Simulation summary

- Fr3ZnF6 [Fm-3m]: r2SCAN unscreened Drude ħω_p 1.49 eV, energy of the lowest-lying plasmon 0.96 eV, above-plasmon transparency window width 0.11 eV, solar-weighted absorptance of an optically thick sample 86 %, fraction of daylight transmitted by a 10-nm-thick film 94 %, ⟨ε$_2$^inter⟩ (800–2500 nm) 0.50
- Ti$_4$NbRh$_3$ [P4/mmm]: r2SCAN unscreened Drude ħω_p 4.04 eV, lowest principal unscreened plasma frequency 2.35 eV, energy of the lowest-lying plasmon 11.03 eV, solar-weighted absorptance of an optically thick sample 39 %, fraction of daylight transmitted by a 10-nm-thick film 24 %, spectral width of the hyperbolic regime 0.00 eV
- ScZrGe2 [Amm2]: r2SCAN unscreened Drude ħω_p 3.35 eV, lowest principal unscreened plasma frequency 2.27 eV, energy of the lowest-lying plasmon 17.12 eV, solar-weighted absorptance of an optically thick sample 49 %, fraction of daylight transmitted by a 10-nm-thick film 26 %, spectral width of the hyperbolic regime 0.00 eV
- Ca4Mg3Ga [P4/mmm]: r2SCAN unscreened Drude ħω_p 4.84 eV, lowest principal unscreened plasma frequency 4.47 eV, energy of the lowest-lying plasmon 10.21 eV, −ε′/ε″ (633 nm) 0.80, solar-weighted absorptance of an optically thick sample 30 %, fraction of daylight transmitted by a 10-nm-thick film 41 %
- Sr$_2$NiIrGe$_2$ [Ibam]: r2SCAN+rVV10 unscreened Drude ħω_p 2.90 eV, lowest principal unscreened plasma frequency 2.57 eV, energy of the lowest-lying plasmon 13.14 eV, −ε′/ε″ (633 nm) 0.22, solar-weighted absorptance of an optically thick sample 50 %, fraction of daylight transmitted by a 10-nm-thick film 45 %
- ScNi$_4$Sn$_6$ [I$\bar{4}$2m]: r2SCAN unscreened Drude ħω_p 3.73 eV, lowest principal unscreened plasma frequency 2.86 eV, energy of the lowest-lying plasmon 14.32 eV, solar-weighted absorptance of an optically thick sample 41 %, fraction of daylight transmitted by a 10-nm-thick film 20 %, spectral width of the hyperbolic regime 0.00 eV
- Sr$_2$Pd$_3$In$_6$ [P$\bar{6}$2m]: r2SCAN unscreened Drude ħω_p 4.54 eV, lowest principal unscreened plasma frequency 4.29 eV, energy of the lowest-lying plasmon 10.98 eV, −ε′/ε″ (633 nm) 0.95, solar-weighted absorptance of an optically thick sample 32 %, fraction of daylight transmitted by a 10-nm-thick film 32 %
- ScNbGaC [P$\bar{6}$m2]: r2SCAN unscreened Drude ħω_p 3.87 eV, lowest principal unscreened plasma frequency 1.29 eV, energy of the lowest-lying plasmon 15.76 eV, −ε′/ε″ (633 nm) 0.04, solar-weighted absorptance of an optically thick sample 46 %, fraction of daylight transmitted by a 10-nm-thick film 26 %
- CaZn2In [Fm-3m]: r2SCAN unscreened Drude ħω_p 6.83 eV, energy of the lowest-lying plasmon 12.22 eV, −ε′/ε″ (633 nm) 1.3, solar-weighted absorptance of an optically thick sample 27 %, fraction of daylight transmitted by a 10-nm-thick film 23 %, ⟨ε$_2$^inter⟩ (800–2500 nm) 34
- MnIr$_3$Al$_4$ [Pmmm]: r2SCAN unscreened Drude ħω_p 4.42 eV, lowest principal unscreened plasma frequency 3.57 eV, solar-weighted absorptance of an optically thick sample 46 %, fraction of daylight transmitted by a 10-nm-thick film 34 %, ⟨ε$_2$^inter⟩ (800–2500 nm) 28
- Ca$_8$Pd$_2$Sb [C2/m]: r2SCAN unscreened Drude ħω_p 2.29 eV, lowest principal unscreened plasma frequency 2.17 eV, energy of the lowest-lying plasmon 9.88 eV, −ε′/ε″ (633 nm) 0.64, solar-weighted absorptance of an optically thick sample 45 %, fraction of daylight transmitted by a 10-nm-thick film 50 %
- La$_4$Ni$_3$Cu [Pmm2]: r2SCAN unscreened Drude ħω_p 3.93 eV, lowest principal unscreened plasma frequency 3.10 eV, energy of the lowest-lying plasmon 11.51 eV, −ε′/ε″ (633 nm) 0.16, solar-weighted absorptance of an optically thick sample 40 %, fraction of daylight transmitted by a 10-nm-thick film 24 %